1. α-germanium, Se$_{Ge}$, net spin 0 μB at charge +2 and 1 μB at charge +1: HSE06 hybrid DFT mass-weighted displacement ΔQ between the charge states (+2/+1) 0.71 amu^½ Å, largest displacement of an atom between the charge states (+2/+1) 0.02 Å
2. Si2N2O (space group Cmc21), vacancy of O, net spin 0 μB at charge 0 and 1 μB at charge -1: HISS mass-weighted displacement ΔQ between the charge states (0/-1) 1.49 amu^½ Å, largest displacement of an atom between the charge states (0/-1) 0.18 Å
3. 4H-SiC (space group P63mc), interstitial Pt, net spin 1 μB at charge +1 and 0 μB at charge 0: HSE06 hybrid DFT mass-weighted displacement ΔQ between the charge states (+1/0) 1.93 amu^½ Å, largest displacement of an atom between the charge states (+1/0) 0.16 Å
4. InGaZnO4 (space group P2/m), interstitial F, with its cations ordered, net spin 2 μB at charge +1 and 1 μB at charge 0, in a metastable form at charge 0: HSE06 hybrid DFT (remark: the same atoms are lower as another defect) mass-weighted displacement ΔQ between the charge states (+1/0) 3.82 amu^½ Å, largest displacement of an atom between the charge states (+1/0) 0.26 Å
5. α-aluminium oxide (space group No. 167), Vac$_{Al}$, net spin 2 μB at charge -1 and 1 μB at charge -2, in a metastable form at charge -1: HSE06 hybrid DFT mass-weighted displacement ΔQ between the charge states (-1/-2) 1.50 amu^½ Å, largest displacement of an atom between the charge states (-1/-2) 0.16 Å
6. zinc-blende GeSi, Hg$_{Si}$, an ordered alloy, net spin 3 μB at charge +1 and 2 μB at charge 0: DD-r2SCAN (remark: the spin is unsure) mass-weighted displacement ΔQ between the charge states (+1/0) 1.46 amu^½ Å, largest displacement of an atom between the charge states (+1/0) 0.06 Å
7. cubic boron monoarsenide (space group No. 216), Vac$_{B}$, net spin 3 μB at charge 0 and 2 μB at charge -1: r2SCAN meta-GGA (remark: the spin is unsure) mass-weighted displacement ΔQ between the charge states (0/-1) 1.47 amu^½ Å, largest displacement of an atom between the charge states (0/-1) 0.07 Å
8. m-hafnium dioxide, C$_{i}$, net spin 1 μB at charge -3 and 0 μB at charge -4, in a metastable form at charge -4: HISS (remark: one charge is never the lowest (negative U); the same atoms are lower as another defect) mass-weighted displacement ΔQ between the charge states (-3/-4) 7.89 amu^½ Å, largest displacement of an atom between the charge states (-3/-4) 0.47 Å
9. beta-trisilicon tetranitride (space group No. 176), C$_{Si}$–H$_{i}$ center, net spin 1 μB at charge -2 and 0 μB at charge -3, in a metastable form at charge -3: r2SCAN meta-GGA (remark: it has rearranged away from the named sites; one charge is never the lowest (negative U)) mass-weighted displacement ΔQ between the charge states (-2/-3) 2.20 amu^½ Å, largest displacement of an atom between the charge states (-2/-3) 0.32 Å
10. β-Ga2O3 (space group C2/m), C on O's site, on the O site with 3 Ga neighbours at a mean 1.87 Å, net spin 0 μB at charge +2 and 1 μB at charge +1, in a metastable form at charge +2: HSE06 hybrid DFT (remark: one charge is never the lowest (negative U)) mass-weighted displacement ΔQ between the charge states (+2/+1) 3.35 amu^½ Å, largest displacement of an atom between the charge states (+2/+1) 0.24 Å
11. an O vacancy near the interface of monoclinic HfO2(001) on amorphous SiO2, 3.5 Å into the amorphous SiO2 from interface 2, at a site bonded to 2 Si: HSE06 hybrid DFT (remark: one site in one model; a metastable level; includes a wider rearrangement of the stack; this method missed its lab check; includes rebonding) mass-weighted displacement ΔQ between the charge states (+2/+1) 19.2 amu^½ Å
12. wurtzite zinc monoxide (space group No. 186), Vac$_{Zn}$, net spin 1 μB at charge -1 and 0 μB at charge -2: HISS mass-weighted displacement ΔQ between the charge states (-1/-2) 2.64 amu^½ Å, largest displacement of an atom between the charge states (-1/-2) 0.18 Å
13. quartz (silicon(IV) oxide) (space group No. 154), Fe$_{i}$, net spin 3 μB at charge -1 and 2 μB at charge -2, in a metastable form at charge -1: DD-r2SCAN mass-weighted displacement ΔQ between the charge states (-1/-2) 5.54 amu^½ Å, largest displacement of an atom between the charge states (-1/-2) 0.53 Å
14. V_O near the a-HfO$_2$/a-InGaZn$_4$O$_7$ interface, 6.6 Å into the amorphous InGaZn4O7 from interface 2, at a site bonded to 1 Ga + 1 In + 2 Zn: HSE06 hybrid DFT (remark: one site in one model; one charge is only metastable; the glass itself may hold the carrier; a lower structure may be missing; this method missed its lab check; includes rebonding) mass-weighted displacement ΔQ between the charge states (+2/0) 20.9 amu^½ Å
15. V_O near the a-Al$_2$O$_3$/a-SiO$_2$ interface, 4.1 Å into the amorphous Al2O3 from interface 2, at a site bonded to 3 Al: HSE06 hybrid DFT (remark: one site in one model; includes a wider rearrangement of the stack; not converged with the cell's size; an unsure charge correction; a lower structure may be missing; this method missed its lab check; includes rebonding) mass-weighted displacement ΔQ between the charge states (+2/0) 23.1 amu^½ Å
16. c-elemental silicon, Co$_{i}$, net spin 2 μB at charge +1 and 1 μB at charge 0: HISS (remark: the spin is unsure; one charge would lose its carrier to a band) mass-weighted displacement ΔQ between the charge states (+1/0) 2.20 amu^½ Å, largest displacement of an atom between the charge states (+1/0) 0.25 Å